First-principles data

| Crystal | Case | Method | Remark | Result |
|---|---|---|---|---|
| Si(111) with a single fluorine atom chemisorbed on each first-layer silicon atom | etch step (*Si)SiF3 + Cl2(g) → *SiCl + SiClF3(g) (Cl2 breaking the last Si-Si back bond; once the site has reacted with 2 F2), lateral cell size: 1.15 nm² | r2SCAN+rVV10 | an adsorbed atom starts beneath the surface; its k-points omit Γ, so the gap may be too wide; may include the relief of strain in an etched pit | calculated gap of the thin slab with its surface states (after the step, with any gaseous product gone) 1.50 eV |
| α-Al2O3(0001) bearing 15.3 bridging OH per nm² (hydroxylated) | reaction O-H* + (O)2InMe* → (O)3In* + CH4 (later ligand exchange; following O-H* + InMe3 → O-InMe2* + CH4 and then O-H* + O-InMe2* → (O)2InMe* + CH4; the grafted In is bonded to two O and one OH of the surface), computational cell spanning 1.37 nm^2 | HSE06-D3(BJ)//r2SCAN+rVV10 | - | calculated gap of the thin slab with its surface states (before the step) 5.35 eV; highest occupied level of the slab (before the step, relative to vacuum) -6.22 eV; lowest unoccupied level of the slab (before the step, relative to vacuum) -0.87 eV; calculated gap of the thin slab with its surface states (at the transition state) 4.97 eV; calculated gap of the thin slab with its surface states (after the step, with any gaseous product gone) 4.64 eV; highest occupied level of the slab (after the step, with any gaseous product gone, relative to vacuum) -6.46 eV |